First-principles data

Crystal, Space group, Case, Theory, Remark, Result
Zr₅RuFe₄(110) surface, P4/mmm, 4.5 Å film, PBEsol, -, net moment 0.43 μB per atom
GaPbIO6, P312, "(11-20) surface, 10.3 Å film", HSE06, -, electron affinity 4.40 eV
Zn6S5Se, Pm, -, r2SCAN0, -, calculated widest gap near the Fermi level 4.046 eV; calculated gap between filled and empty levels 4.046 eV
Cr₄AlGeC₂(11-20) surface, P-6m2, 5.7 Å film, r²SCAN, -, density of states within about 0.2 eV of the Fermi level 0.430 states/eV per atom; spin polarisation near the Fermi level -2.13 %
CaLa₄Au₅(101) surface, P4/mmm, 10.8 Å film, LDA, -, density of states within about 0.2 eV of the Fermi level 0.935 states/eV per atom
TiCrC, R3m, "(11-20) surface, 7.4 Å film", MACE-MPA-0 (machine-learned potential), -, surface energy 2.59 J/m²
BaPd₈P₂, C2/m, -, r2SCAN+SOC, -, density of states within about 0.4 eV of the Fermi level 0.404 states/eV per atom
Y₅S₇, C2/m, "neutral S vacancy defect (site 4 of 4), 36-atom cell, S-rich", r²SCAN, -, defect formation energy 4.91 eV
Ti₂WRh, -, "(110) film, about 9 Å thick, with Zr for the outermost Ti", r²SCAN, -, density of states within about 0.2 eV of the Fermi level 0.984 states/eV per atom
PbSnS₂, P3m1, "substitutional Au on the Pb site, 1 in 9", rVV10, -, density of states within about 0.4 eV of the Fermi level 0.202 states/eV per atom
V₃Mo₅N₈, P2/m, "neutral N vacancy defect (site 3 of 4), 32-atom cell, from the pure elements", r2SCAN+SOC, doubtful: it includes the strain energy of another functional's geometry, defect formation energy 2.73 eV
Sc₇NiBr₁₂, R-3, "neutral Br vacancy defect (site 1 of 2), 40-atom cell", PBEsol, "doubtful: the moment doesn't fit the electron count, so bands are partly filled on this k-mesh", net spin moment of the cell 2.246 μB; largest spin moment on one atom 0.436 μB